- a 6-atom Ag cluster on α-cristobalite SiO2(101) with 2.4 OSiMe3 and 2.4 OH per nm², lowest form found, unreacted with the surface: HSE06+D3(BJ)//r2SCAN+rVV10 (remark: the same calculation in r2SCAN+rVV10 missed its lab check; may include a change of the surface itself; an atom lies within the surface) average energy per atom needed to remove all atoms of the cluster from the surface to vacuum as free atoms 1.62 eV, reaction energy for dissociation into adsorbed fragments of 4 and 2 atoms 1.44 eV
- a-InZnO (In:Zn = 1:3), O atom (bonded to 4 Zn; 2.95 Å from the defect) at interstitial H (charge -1; as a hydroxyl; nearest metals Zn at 2.5 Å, Zn at 2.6 Å, Zn at 2.7 Å, Zn at 2.7 Å and Zn at 2.8 Å): r²SCAN (remark: not checked against measurements; a learned potential made the glass; it may ionize in a larger cell; metals trap two of the electrons, and in HSE06 such forms are almost never as stable as charge +1; includes a lasting rearrangement of the glass; without the cell's charged background, about 0.2 eV higher per unit of positive charge; with the core hole its sign may differ) initial-state O 1s binding energy relative to the average for oxygen in the defect-free film 0.28 eV, initial-state contribution to the O 1s binding energy shift, referenced to the same atom with no defect present -0.21 eV
- clean (100)-oriented TiN surface, surface Ti atom (bonded to 5 N and H, and to Si of the adsorbate; 0.1 Å below the adsorbate-free surface's top heavy atom) beside the adsorbed product of the step Si2H6 → SiH3* + SiH3*, adsorbed at an areal density of 0.86/nm²: RPBE ΔSCF on r2SCAN+rVV10 geometries (remark: its lab check passed, but had no case like this; the product may have lower forms) Ti 2p3/2 CLS relative to the substrate component 0.08 eV
- gaseous Ta(tBu)F4, name: (tert-butyl)tetrafluorotantalum: binary-encounter-Bethe (BEB) theory on G0W0 levels//ωB97X-D3(BJ) (remark: not checked against measurements) maximum total electron-impact ionization cross section 19.5 Å², peak position of the electron-impact ionization cross section 91 eV
- a-GaZnO (Ga:Zn = 5:1), H atom (no metal; nearest O at 2.75 and 2.83 Å; H at 0.746 Å) at an O vacancy with two H 2.3 and 2.4 Å away (charge +1; as H2; the missing O was bonded to 3 Ga; the metals nearest to the vacant site are Ga at 1.7 Å, Ga at 2.6 Å, Ga at 2.8 Å, Ga at 2.9 Å and Ga at 3.4 Å): HSE06 on r2SCAN geometries (remark: not checked against measurements; a learned potential made the glass; this form is never the stable one in HSE06) ¹H isotropic hyperfine coupling constant 2.6 MHz, ¹H hyperfine interaction along the principal axis of weakest coupling -0.4 MHz, middle eigenvalue of the ¹H hyperfine matrix (ordered by magnitude) 0.7 MHz, largest-magnitude principal value of the ¹H hyperfine tensor 7.4 MHz
- the reaction ScCl3* + SiH3* → ScCl2* + SiH3Cl* on Sc/Si-terminated ScSi(010) (axes c < a < b): optB88-vdW//rev-vdW-DF2 (remark: this method puts whole depositions too far uphill) reaction energy at infinite separation of the adsorbed species 2.31 eV
- (101) twin-boundary diffusion of interstitial C in MnP-type NiSi: RPBE (remark: not checked against measurements; some host atoms leave their sites in the lowest form) defect segregation energy, E_seg, from the NiSi bulk to the boundary (negative for attraction) -1.26 eV
- Si(100)-(2×1), with one Br on each dimer atom, etch step (*Si)2SiBr2 + Br2(g) → (*Si)SiBr3 + *SiBr (Br2 breaking the Si-Si back bond; once the site has reacted with 1 Br2), 1.18 nm² cell: RPBE//r2SCAN+rVV10 (remark: r2SCAN+rVV10 missed its lab check on barriers; a higher saddle may lie on the way; a lower path may exist; includes the strain of a crowded layer; one ligand starts as a bridge to another atom; other bonds change too; the saddle covers only a later part of the step) intrinsic barrier from the adsorbed state 2.12 eV, transition state energy with respect to the separated reactants 2.24 eV, effective barrier, defined as the largest rise from any state to a later state 2.24 eV